Calculated properties

gas-phase dissociative ionization e⁻ + GeH2(PMe3) → GeH(PMe3)⁺ + H + 2 e⁻ / B2GP-PLYP-D3(BJ)//ωB97X-D3(BJ) (remark: not checked against measurements) / thermochemical reaction threshold ΔE(0 K) 8.95 eV
WCl5 bound to hydroxylated monoclinic ZrO2(-111), areal density of bridging OH 4.5/nm², coverage 0.75 per nm², intact / rev-vdW-DF2//r2SCAN+rVV10 (remark: not checked against measurements; a bond of the surface opens) / E_slab+ads − E_slab − E_ads,free -2.88 eV
amorphous SiO2 with 4.1 OH/nm², reaction O-H* + MoO2Cl2 → O-MoO2Cl* + HCl at a full inhibitor layer of pyridine (bound by pyridine → pyridine*; 2.1 per nm²), 1.45 nm² cell, gas at 10 Pa / transition-state theory on rev-vdW-DF2//r2SCAN+rVV10 (remark: not checked against measurements; one patch of a glass that a learned potential made; the slab has a lower form; with estimated vibrations) / Arrhenius parameter E_a for the rate constant from the adsorbed state at 400 °C 0.90 eV / base-10 logarithm of the unimolecular rate constant from the adsorbed state in s⁻¹ at 400 °C 6.5 / log10 of the reverse rate constant in s⁻¹ at 400 °C 12.7 / log10 of the probability of reaction per gas-surface collision at 400 °C -4.7
amorphous phase of In-Ga-Zn-O with 1:3:2 cation stoichiometry, In atom (neighbours O at 2.07, 2.07, 2.12, 2.18 and 2.21 Å; nearest metal Zn at 3.03 Å; 4.06 Å from the defect) at an O vacancy (charge +1; the missing O was bonded to 2 In, 1 Ga and 1 Zn; nearest metals In at 1.7 Å, Ga at 1.8 Å, Zn at 2.6 Å, In at 2.6 Å and Ga at 3.7 Å) / LAK on r2SCAN geometries (remark: not checked against measurements; a learned potential made the glass; the isotropic part lacks core polarization; this form is never the stable one in HSE06) / ¹¹⁵In Fermi contact hyperfine coupling -29.7 MHz / ¹¹⁵In A-tensor principal value (smallest by absolute value) -29.2 MHz / intermediate-magnitude principal value of the ¹¹⁵In hyperfine tensor -29.7 MHz / ¹¹⁵In HFCC (largest-magnitude principal component) -30.1 MHz
*CH2CO → *CH2C + *O over Ru(10-15) / rev-vdW-DF2 (remark: not checked against measurements) / ΔE of reaction with adsorbates at infinite separation -1.12 eV
indium gallium zinc oxide [#10], Li_{Zn}–F_{O}, Ga and Zn ordered in rows, charge +2, spin 1, on the O site with 3 In and 1 Zn at a mean 2.12 Å, about C1 symmetry, nucleus: Ga with 5 O at 1.87 to 2.11 Å, 1.91 Å from the atom with the most spin / PBEsol on HSE06 geometries / e²qQ/h for ⁶⁹Ga -10.8 MHz / spin density integrated over the atom's Voronoi cell -0.007 electrons
H-Si(111) surface with each top Si atom singly terminated, etch step (*Si)Ge(OH)3 + HF(g) → *SiH + GeF(OH)3(g) (HF breaking the last Ge-Si back bond), 1.15 nm² cell / transition-state theory on r2SCAN+rVV10 (remark: this method missed its lab check on barriers) / base-10 logarithm of the reaction rate in s⁻¹ per unoccupied site, starting from the gaseous reactant at 1 Torr and 25 °C -19.8 / base-10 logarithm of the reaction rate in s⁻¹ per unoccupied site, starting from the gaseous reactant at 1 Torr and 250 °C -10.5 / base-10 logarithm of the reaction rate in s⁻¹ per unoccupied site, starting from the gaseous reactant at 1 Torr and 600 °C -5.5 / log10 of the forward rate constant (s⁻¹) at 25 °C, starting from the adsorbed reactant -19.2 / log10 of the forward rate constant (s⁻¹) at 250 °C, starting from the adsorbed reactant -5.8 / log10 of the forward rate constant (s⁻¹) at 600 °C, starting from the adsorbed reactant 1.3
amorphous ScSi, melt-quenched / DFT-PBEsol (remark: a learned potential made the glass) / Fermi-level density of states 0.66 states/(eV atom) / energy above the Cmcm crystal 0.271 eV/atom
gaseous IrI3, name: iridium triiodide / B2GP-PLYP-D3(BJ)//ωB97X-D3(BJ) (remark: not checked against measurements; a ground state's spin is unsure; probably a little low, as the bonds to iodine come out too short) / vertical photodetachment energy of the anion 3.40 eV
niobium disilicide [#180], isolated 0.88 nm thick (0001) slab, 4 atomic layers, 300 K, current along [10-10] / PBEsol + non-self-consistent spin-orbit coupling on rescaled r2SCAN geometries (remark: not checked against measurements) / G_ball/W (ΔE_F = -0.2 eV) 5.74 G₀/nm / G_ball/W (ΔE_F = -0.1 eV) 6.71 G₀/nm / G_ball/W (ΔE_F = +0.1 eV) 6.68 G₀/nm / G_ball/W (ΔE_F = +0.2 eV) 5.65 G₀/nm
adsorbate layer of NH2 on TaSi2(10-12) with Si termination, 1.53 nm² cell / RPBE//rev-vdW-DF2 (remark: not checked against measurements; the surface itself rearranges) / ΔE_f per adsorbate at 5.9 nm^-2 vs. NH3(g) and H2(g), mean -0.41 eV / ΔE_f per adsorbate at 7.9 nm^-2 vs. NH3(g) and H2(g), mean -0.34 eV / ΔE_f per adsorbate at 9.8 nm^-2 vs. NH3(g) and H2(g), mean -0.16 eV / ΔE_f per adsorbate at 11.8 nm^-2 vs. NH3(g) and H2(g), mean -0.02 eV / ΔE_f per adsorbate at 15.7 nm^-2 vs. NH3(g) and H2(g), mean 0.27 eV
loss of one H atom from adsorbed N2H4 to the Mo(110) surface, leaving NH2NH* and H*, at an oxygen precoverage of 10.7 atoms per nm², 1.12 nm² cell / harmonic transition-state theory on optB88-vdW//rev-vdW-DF2 (remark: the same calculation in rev-vdW-DF2 missed its lab check on clean surfaces' barriers; the layer has a lower arrangement that the search missed; the barrier may be too high, as the path starts above the reactants' lowest state; any barrier to entering the layer is left out) / log10 of the reactive uptake coefficient at 300 °C, excluding site blocking by the layer 0.0